DFT results

We ran HSE on AsBa₂Cu₂F₂Sb [#99] (-2.4% biaxial strain in the (001) plane) and found that its computed energy gap is 0.00 eV. We ran HSE on Ag₃CuMo₂Te₈ [#22] (-1% biaxial strain in the (010) plane) and found that its computed smallest valence-to-conduction band gap at the same k-point is 0.496 eV. We ran LDA on 2H-SeZn (+3% uniaxial strain along [11-20]) and found that its CBM effective mass is 0.09 mₑ. Experimentally, unstrained SeZn (zincblende, F-43m) has an electron mass of 0.17 m_e (300 K, density-of-states). When Ag₂RaS₄Si [#23] is calculated with HSE, the computed energy gap is 2.06 eV. When CoH₆K₂Zn [#164] is calculated with r²SCAN, the volume is 12.8 Å³/atom. When Mg₆Pb₂SSe₄Te₃ [#42] (-1% biaxial strain in the (001) plane) is calculated with r²SCAN (remark: doubtful), the direction-averaged hole mass mh (harmonic mean) is 2.023 mₑ. When CrMoMn2Rh12 [I4/mmm] is calculated with r²SCAN, the electronic density of states near the Fermi level (within about 0.4 eV) is 0.969 states/eV per atom, the spin polarization around the Fermi energy is 25.81 % and the highest spin moment of any atom is 3.824 μB. We ran r2SCAN+rVV10 on S₃Se₂Sn₃Te [#156] (remark: doubtful: the average over energy may be far from the value at the Fermi level itself, and can even change the other way) and found that its electronic density of states near the Fermi level (within about 0.2 eV) is 0.139 states/eV per atom. When HfO₆Sr₂Zr [#12] is calculated with SOGGA11 (remark: doubtful), the direction-averaged hole mass mh (harmonic mean) is 2.243 mₑ. When MoNbTaW [#216] (+1.5% uniaxial strain along [001]) is calculated with MS1, the volume is 16.6 Å³/atom. We ran HSE on K2HfBr5I [I4mm] and found that its E_onset (α = 10 μm⁻¹) is 4.003 eV, its spectral reflectance at 589 nm is 10.77 %, its refractive index at 589 nm is 1.977, its extinction coefficient κ (λ = 589 nm) is 0.000, its refractive index at 193 nm is 2.159 and its extinction coefficient κ (λ = 193 nm) is 0.396. We ran r2SCAN+D3(BJ) on BrIN₂Zr₂ [#25] and found that its Hill shear modulus is 29.08 GPa, its E_VRH is 70.86 GPa and its polycrystalline Poisson's ratio ν (Hill average) is 0.218. When RbKH2I4 [I422] (+1.5% uniaxial strain along [100]) is calculated with SevenNet-l3i5+D3(BJ) (machine-learned potential), the volume is 34.7 Å³/atom. When a 2D form of ordered PbSe₀.₅Te₀.₅ is calculated with GGA-PBEsol (remark: doubtful), the IP is 4.45 eV. We ran HSE on K2CdSnI6 [R3] (-1% biaxial strain in the (0001) plane) and found that its out-of-plane strain normal to (0001) is 1.350 %. When CuPS3 [P-1] is calculated with PET-MAD-S 1.6 (machine-learned potential), the Hill shear modulus is 11.17 GPa, the E_VRH is 28.91 GPa, the max. Γ phonon freq. (computed cell) is 607.5 1/cm, the configurational energy relative to the ordered C2/m structure containing 57% unlike pairs is 100.7 meV atom⁻¹, the polycrystalline Poisson's ratio ν (Hill average) is 0.294 and the speed of sound (longitudinal, polycrystalline) is 3.680 km/s. When HgI [#221] (at 0.5 GPa) is calculated with HSE06+D3(BJ), the electronic density of states near the Fermi level (within about 0.2 eV) is 0.278 states/eV per atom and the average vF is 10.28 10⁵ m/s. When Ca4Zr3O10 [I4/mmm] (on the lattice of Sr4Zr3O10) is calculated with HSE, the computed smallest valence-to-conduction band gap at the same k-point is 5.204 eV and the median ħω of optical transitions is 9.190 eV. When KSb [#14] is calculated with HSE06@PBE, the computed energy gap is 1.12 eV. Measurements on it find a band gap of 0.9 eV. When AsHfSbZr [#186] is calculated with mBEEF, the electronic density of states near the Fermi level (within about 0.4 eV) is 0.273 states/eV per atom and the ΔE vs. P6̄m2 order is -0.775 meV atom⁻¹. We ran WC on Ag2BiGaS4 [I-42m] (remark: doubtful: it includes the strain energy of another functional's geometry) and found that its formation energy per atom is -0.30 eV per atom. When Co₂MgSi [#225] is calculated with GGA-PBEsol, the incompressibility is 184 GPa. When Co₂Ta [#227] (+1.5% biaxial strain in the (001) plane) is calculated with AM05, the net magnetization is 0.21 μB per atom. When TiIrGe [Pnma] is calculated with MACE-MPA-0 (machine-learned potential), the incompressibility is 187 GPa.